First-principles data

crystal & symmetry & system & method & remark & result \\
\hline
Ga₂O₃ in the amorphous state & - & Ga atom (with a share of the trapped electrons; neighbours O at 1.83, 1.87 and 1.97 Å; nearest metal Ga at 2.52 Å; 1.8 Å from the defect) at an O vacancy (charge 0; the missing O was bonded to 3 Ga; nearest metals Ga at 1.4 Å, Ga at 1.8 Å, Ga at 2.2 Å, Ga at 2.8 Å and Ga at 3.0 Å) & LAK on r2SCAN geometries & such values missed their lab check; a learned potential made the glass; the sign means little, as η is near 1 & ⁷¹Ga quadrupolar coupling constant C_Q -23.3 MHz; η (EFG) 0.86 \\
gaseous Si(NMe2)3 & - & name: tris(dimethylamido)silicon & binary-encounter-Bethe (BEB) theory on G0W0 levels//ωB97X-D3(BJ) & not checked against measurements & Maxwell-averaged electron ionisation rate coefficient ⟨σv⟩ at T_e = 2 eV 1.5e-15 m³/s; Maxwell-averaged electron ionisation rate coefficient ⟨σv⟩ at T_e = 3 eV 8.8e-15 m³/s; Maxwell-averaged electron ionisation rate coefficient ⟨σv⟩ at T_e = 5 eV 4.7e-14 m³/s; Maxwell-averaged electron ionisation rate coefficient ⟨σv⟩ at T_e = 10 eV 2.2e-13 m³/s \\
Nb2N & P-31m & Be migration by the interstitial mechanism & DFT (r2SCAN) & - & net Bader charge of the Be atom in the transition state 0.51 e; μ(Be) at the transition state 0 μB; relaxation volume at the saddle point 8.5 Å³; closest Be-Nb contact in the saddle-point configuration 2.05 Å \\
oxygen-vacancy–hydrogen complex near the interface of an amorphous HfO₂ film on amorphous SiO₂ & - & 2.7 angstroms inside the HfO₂ (amorphous) from interface 1 & hybrid DFT (HSE06) & one site in one model; the passivant doesn't stay bonded at the defect & total spin magnetisation in charge state +3 0.00 μB; H–O bond length, the shortest bond of the H atom, in charge state +3 0.998 Å; intrinsic atomic orbital charge, H atom, q = +3 0.38 e \\
zircon (ZrSiO₄) & - & V_{O}–F_{O} pair, charge 0, spin 1/2, about Cs symmetry, nucleus: Zr with 7 O at 2.10 to 2.29 Å, 3.01 Å from the atom with the most spin & DD-PBE0 on HSE06 geometries & this charge is never the stable one & ∫(ρ↑ − ρ↓) dV over the atom's Voronoi cell 0.080 electrons \\
Ti(N(CH3)2)2Cl adsorbed on Si/Ti-terminated Ti5Si3(0001) & - & - & RPBE//rev-vdW-DF2 & the same calculation in rev-vdW-DF2 missed its lab check; the program warned about an electronic state & formation energy w.r.t. Ti(s) + CH₄(g) + NH₃(g) + HCl(g) + H₂(g) 0.84 eV \\
one Pb atom on free-standing monolayer 1H-MoSe2 with a vacancy of one Mo and three of its Se neighbours (cut from the upper face) & - & - & HSE06+rVV10 on r2SCAN+rVV10 geometries & the same calculation in r2SCAN+rVV10 missed its lab check & depth of the deepest binding site below the free-atom energy (positive if bound) 3.43 eV; E_TS − E_free atom for penetration through the sheet -2.33 eV; ΔE_min (ref. adatom on pristine sheet) -2.35 eV; E_TS for penetration vs. adatom on the pristine sheet -1.26 eV \\
reduced-density amorphous InGaZnO₄ (ρ = 5.53 g cm⁻³) & - & O atom (neighbours Zn at 1.83 Å (which has 3 O), Ga at 1.84 Å (4 O), In at 2.15 Å (6 O); 3.07 Å from the defect) at an O vacancy (charge +2; the missing O was bonded to 1 Ga and 3 Zn; nearest metals Ga at 2.3 Å, Zn at 2.6 Å, Zn at 3.1 Å, Zn at 3.5 Å and Ga at 3.6 Å) & LAK with a full core hole on r2SCAN geometries & such values missed their lab check; a learned potential made the glass & E_onset(with defect) − E_onset(without defect) for the same atom's O K-edge absorption -1.04 eV; O K-edge XAS spectral centroid relative to that of the same atom in the absence of the defect -0.27 eV \\